{"formula": "Ge3 Li1 Te4", "sg": "Amm2, no. 38", "xc": "r2SCAN+rVV10", "crystallographic density Dx [g cm⁻³]": 5.94, "energy relative to competing phases [meV atom⁻¹]": 52, "cohesion energy [eV per atom]": 3.20, "total DOS at the Fermi energy [per eV per atom]": 0.44}